We ran optB88-vdW on the (11-20) face of W-Co compound WCo (R-3m) (film 6.7 angstroms in thickness) and found that its mean density of states in a window of roughly ±0.2 eV centred on EF is 1.312 states/eV per atom, its spin polarization around the Fermi energy is -13.05 % and its largest on-site spin moment is 0.889 μB.

We ran HSE06 on the (0001) face of Pt-Ag compound Pt8Ag (P-31m) (film 13.6 angstroms in thickness) (remark: doubtful) and found that its mean density of states in a window of roughly ±0.2 eV centred on EF is 1.043 states/eV per atom.

We ran r²SCAN on an Ag2SbF8(010) slab (C2/m) (film 7.7 angstroms in thickness) and found that its mean density of states in a window of roughly ±0.2 eV centred on EF is 0.324 states/eV per atom.

When the (001) face of strontium palladium silicide (SrPd4Si2) (P42/mnm) (film 9.4 angstroms in thickness) is calculated with HSE12s (remark: doubtful), the mean density of states in a window of roughly ±0.2 eV centred on EF is 0.544 states/eV per atom.